First-principles data

| Compound | Symmetry | Method | Result |
|---|---|---|---|
| hexagonal Ca3AsP2 | P-62m | r2SCAN meta-GGA | ρ 2.86 g/cm³; energy above the lowest-energy combination of other phases 10 meV/atom; cohesive energy Ec 3.92 eV atom⁻¹ |
| orthorhombic ordered Ba0.75Sr0.25O | Amm2 | derived from diffusion Monte Carlo on cohesion (with LDA's fixed nodes) and from the RPA on formation and cohesion (on r²SCAN's orbitals) | cohesive-energy deficit in the random-phase approximation (RPA) 0.10 eV atom⁻¹ |
| orthorhombic Cd2ZnS3 | Cmc2_1 | r2SCAN meta-GGA | ρ 4.59 g/cm³; energy above the lowest-energy combination of other phases 4 meV/atom |
| Ba4SrO5 | R-3m | r2SCAN meta-GGA | ρ 5.83 g/cm³; energy above the lowest-energy combination of other phases 15 meV/atom; cohesive energy Ec 5.20 eV atom⁻¹ |